Calculated properties

Q: What does transition-state theory on r2SCAN+rVV10 give for the reaction SiHCl3(g) → SiCl3* + H* (dissociative adsorption) at the two atoms of the upper terrace's last dimer (bare Si and bare Si) on otherwise H-terminated Si(001)-(2×1) with rebonded SB steps (lateral cell area of 4.73 nm²) (remark: this method missed its lab check on barriers)?
A: The log10 of the rate coefficient in s⁻¹ for crossing the barrier out of the adsorbed state at 800 °C is 10.0 and the log10 of the rate coefficient in s⁻¹ for crossing the barrier out of the adsorbed state at 1000 °C is 10.2.

Q: What does transition-state theory on ωB97M-V//r2SCAN+rVV10 with a CCSD(T) cluster correction give for the reaction O-H* + (O)2AlEt* → (O)3Al* + C2H6 (later ligand exchange; following O-H* + AlEt3 → O-AlEt2* + C2H6 and then O-H* + O-AlEt2* → (O)2AlEt* + C2H6; the grafted Al is bonded to two O of the surface) on OH-covered a-SiO2 with 4.1 OH nm⁻² (lateral cell area of 1.45 nm²) (remark: r2SCAN+rVV10 missed its lab check on barriers; may be largely strain; one patch of a glass that a learned potential made)?
A: The common logarithm of the reaction rate constant over the barrier (s⁻¹) at T = 100 °C is -7.7, the common logarithm of the reaction rate constant over the barrier (s⁻¹) at T = 200 °C is -3.5, the common logarithm of the reaction rate constant over the barrier (s⁻¹) at T = 300 °C is -0.7 and the common logarithm of the reaction rate constant over the barrier (s⁻¹) at T = 400 °C is 1.3.